formula; system; theory; remark; thermodynamic transition level ε(+2/0) relative to the β-Ga2O3 VBM [eV]; transition level below conduction band of β-Ga2O3 (+2/0) [eV]; defect level (+2/0) above E_V of a-SiO2 [eV]; (+2/0) charge transition level below the CBM of amorphous SiO2 [eV]
single O vacancy in the near-interface region of an amorphous SiO2/(-201)-oriented β-Ga2O3 structure; d = 3.0 Å from interface 1 into a-SiO2, local coordination 2 × Si; DFT-HSE06; "one site in one model; not converged with the cell's size; this method missed its lab check"; 2.92; 1.27; 3.69; 3.78